At the r2SCAN+U level, rhombohedral BaSr₇MnFe₇O₂₄ (R3m, No. 160) shows a Ba 5d PDOS at EF (states/eV/Ba atom) of 0.004, a Sr 4d PDOS at EF (states/eV/Sr atom) of 0.004, a Mn 3d PDOS at EF (states/eV/Mn atom) of 0.056, a Fe 3d PDOS at EF (states/eV/Fe atom) of 0.096 and an O 2p PDOS at EF (states/eV/O atom) of 0.19.
According to r2SCAN, orthorhombic Eu₃Sc₂O₇ (Cmc2₁, No. 36) has a ΔEf of -3.5 eV per atom.